Simulation summary

freestanding anatase (I41/amd) TiO$_{2}$ (112) slab with 6 cation layers, with 3 H2O taken up on each face per 29 Å² cell by r2SCAN+rVV10 (remark: not checked against measurements) → mean bond distance from surface O to its 2 nearest-neighbor cations 1.89 Å, mean QTAIM charge of surface O with 2 nearest-neighbour cations -1.16 e, mean bond distance from surface O to its 3 nearest-neighbor cations 1.95 Å, mean QTAIM charge of surface O with 3 nearest-neighbour cations -1.16 e, mean Bader charge of surface H$_{2}$O species with no bonded cation neighbors 0.02 e, mean cation–H$_{2}$O bond distance for 1-fold coordinated H$_{2}$O at the surface 2.17 Å
free-standing HfO$_{2}$ slab (parent phase: tetragonal P42/nmc, orientation: (110), cation layers: 6), indexed on a 3.6 × 3.6 × 5.2 Å cell, with 1 × (O added as a peroxide) on each face per 26 Å² cell by r2SCAN+rVV10 (remark: not checked against measurements; it may have no barrier to the lower form; only metastable) → mean bond distance from surface O to its 2 nearest-neighbor cations 2.02 Å, mean QTAIM charge of surface O with 2 nearest-neighbour cations -1.24 e, mean bond distance from surface O to its 4 nearest-neighbor cations 2.23 Å, mean QTAIM charge of surface O with 4 nearest-neighbour cations -1.33 e, mean bond length of peroxide O bound to 2 cations (at the surface) 2.21 Å, mean Bader charge of peroxide O bound to 2 cations (at the surface) -0.69 e